Formula	Case	Method	Remark	Result
bare amorphous InGaZnO4	N atom (bonded to 2 H and C, and to Zn of the surface; donating an H bond to O) of intact adsorbed aniline, coverage 0.86 per nm²	PBEsol ΔSCF on r2SCAN+rVV10 geometries	its lab check passed, but had no case like this; one small patch, and a learned potential made the glass	core-level N 1s binding energy (from the vacuum level of the adsorbate-free surface, calibrated to one measured line) 406.35 eV
(0001) face of beta-Si$_{3}$N$_{4}$ bearing 6.0 NH$_{2}$ and 6.0 NH species per square nanometre	surface N atom (bonded to 2 Si, and to In of the adsorbate; 1.4 Å below the adsorbate-free surface's top heavy atom) beside the adsorbed product of the step N-H* + InMe3 → N-InMe2* + CH4, areal coverage of 0.67 per square nanometer	PBEsol ΔSCF on r2SCAN+rVV10 geometries	its lab check passed, but had no case like this; the product may have lower forms	core-level N 1s binding energy (from the vacuum level of the adsorbate-free surface, calibrated to one measured line) 399.86 eV; core-level N 1s binding-energy shift (relative to the substrate's own line) -0.69 eV
a-HfO$_{2}$-coated a-In$_{2}$O$_{3}$	added N atom (bonded to 2 O at 1.40 Å and 1 Hf at 2.05 Å; 0.8 Å into the amorphous In2O3 from the interface) at an O vacancy with added NH (charge +4; 1.3 Å into the amorphous In2O3 from the interface) in a stack	PBEsol ΔSCF on HSE06 geometries	atoms' shifts narrowly missed their lab check; one small model of the interface; includes a wider rearrangement of the stack; atoms move off their sites; the passivant doesn't stay bonded at the defect	core-level N 1s binding energy (from the valence band maximum of amorphous In2O3, calibrated to one measured line) 399.24 eV
hydroxylated monoclinic HfO2(001), with 7.6 bridging OH per nm²	N atom (in C6H18N3Sn; bonded to 2 C and Sn; one of 2 alike) of the adsorbed product of the step O-H* + Sn(NMe2)4 → O-Sn(NMe2)3* + HNMe2, coverage 0.95 per nm²	r2SCAN ΔSCF on r2SCAN+rVV10 geometries	its lab check passed, but had no case like this; the product may have lower forms	core-level N 1s binding energy (from the vacuum level of the adsorbate-free surface, calibrated to one measured line) 402.39 eV
bare RuAl(110)	N atom (bonded to 2 C and Sn; one of 2 alike) of intact adsorbed Sn(NMe2)4, coverage 1.00 per nm²	RPBE ΔSCF on r2SCAN+rVV10 geometries	its lab check passed, but had no case like this; partly dissociated, with a bond stretched by over 18%; at best metastable, as a reacted form is lower	core-level N 1s binding energy (from the Fermi level, calibrated to one measured line) 397.74 eV
clean (111) surface of iridium	N atom (bonded to 3 F, and to Ir of the surface) of intact adsorbed NF3, areal coverage of 0.98 per square nanometer	PBEsol ΔSCF on r2SCAN+rVV10 geometries	its lab check passed, but had no case like this; at best metastable, as a reacted form is lower	core-level N 1s binding energy (from the Fermi level, calibrated to one measured line) 404.93 eV
bare MgO(100)	N atom (in H9NSi3; bonded to 3 Si, and to Mg of the surface) of reacted trisilylamine (rearranged), coverage 0.71 per nm²	r2SCAN ΔSCF on r2SCAN+rVV10 geometries	its lab check passed, but had no case like this; other products may be lower	core-level N 1s binding energy (from the vacuum level of the adsorbate-free surface, calibrated to one measured line) 401.32 eV
orthorhombic Hf0.5Zr0.5O2 between TiN(111) electrodes	N atom (bonded to 6 Ti at 2.13 to 2.18 Å; 3.5 Å into the electrode from the electrode's outer plane that the polarization points towards) in a stack	LAK ΔSCF on r2SCAN geometries	atoms' shifts narrowly missed their lab check; one small model of the interface; the stack's own moments are left out	core-level N 1s binding energy (from the Fermi level, calibrated to one measured line) 396.99 eV; core-level N 1s binding-energy shift (relative to the mean line inside the electrode) 0.00 eV